r2SCAN meta-GGA predicts that an O atom (bonded to 1 In, 1 Ga and 2 Zn; 3.48 Å from the defect) at an O vacancy (charge 0; the missing O was bonded to 1 In and 3 Ga; nearest metals Ga at 1.8 Å, Ga at 2.3 Å, Ga at 2.3 Å, In at 2.4 Å and Ga at 3.6 Å) in amorphous InGaZnO4 (remark: not checked against measurements; a learned potential made the glass; it may ionize in a larger cell; with the core hole its sign may differ) has an initial-state O 1s core-level binding energy shift relative to the O average in the defect-free film of -0.27 eV and an O 1s BE shift (initial state only, same atom, defective minus pristine) of -0.02 eV.
DD-r2SCAN predicts that C at an interstitial site in Ge (germanium) (net spin 0 μB at charge 0 and 1 μB at charge -1) (remark: the spin is unsure; a lower electronic state was found; the carrier changes its orbital on the way; one vibration describes it poorly; such barriers missed their lab check, and real ones can be far lower) has a height of the crossing point above the initial-state minimum in the configuration coordinate diagram, hole capture at q = -1 of 0.16 eV.
DD-r2SCAN predicts that P on Ga's site in zinc-blende GaP (space group F-43m) (in its lowest form at each charge) (remark: not checked against measurements) has a lowest principal value of the elastic dipole tensor for q = +1, EF = E_VBM (positive = expansive) of -2.9 eV, an elastic dipole tensor, middle principal component, q = +1, EF at VBM, positive if the defect expands the lattice of -2.9 eV and a largest principal elastic dipole component, q = +1, Fermi level referenced to and set at the VBM (positive sign for lattice dilation) of 6.7 eV.
optB88-vdW//rev-vdW-DF2 predicts that the reaction cyclo[CH2CH2CH2CH2CHCH]* → cyclo[CH2CH2CH2CHCHCH]* + H* on Si-terminated TiSi(210) (axes b < c < a) (remark: the same calculation in rev-vdW-DF2 missed its lab check) has a forward activation barrier from the adsorbed reactant of 0.76 eV and an apparent activation energy relative to the gas-phase reactant of -0.14 eV.